(diethylamino)trimethylsilane adsorbed on amorphous SiO<sub>2</sub> surface with an OH density of 4.1 nm⁻² (1.45 nm² cell) was studied in transition-state theory on rev-vdW-DF2//r2SCAN+rVV10 (remark: not checked against measurements; one patch of a glass that a learned potential made; the slab has a lower form), where its Arrhenius activation energy for molecular desorption (250 °C) equals 0.91 eV, its lg(k<sub>des</sub>/s⁻¹), molecular desorption, T = 150 °C equals 8.0, its lg(k<sub>des</sub>/s⁻¹), molecular desorption, T = 250 °C equals 10.0, its lg(k<sub>des</sub>/s⁻¹), molecular desorption, T = 350 °C equals 11.4 and its lg(k<sub>des</sub>/s⁻¹), molecular desorption, T = 450 °C equals 12.4. Within transition-state theory on r2SCAN+rVV10, butyltrihydroxysilane adsorbed on amorphous Si<sub>3</sub>N<sub>4</sub> film surface with NH<sub>2</sub> and NH site densities of 4.3 and 4.3 nm⁻², respectively (1.16 nm² cell) (remark: not checked against measurements; one patch of a glass that a learned potential made; the slab has a lower form) is found to have an Arrhenius activation energy for molecular desorption (250 °C) of 1.34 eV, a log10 A (s⁻¹), molecular desorption, 250 °C of 20.2, a lg(k<sub>des</sub>/s⁻¹), molecular desorption, T = 150 °C of 4.1, a lg(k<sub>des</sub>/s⁻¹), molecular desorption, T = 250 °C of 7.2, a lg(k<sub>des</sub>/s⁻¹), molecular desorption, T = 350 °C of 9.3 and a lg(k<sub>des</sub>/s⁻¹), molecular desorption, T = 450 °C of 10.8.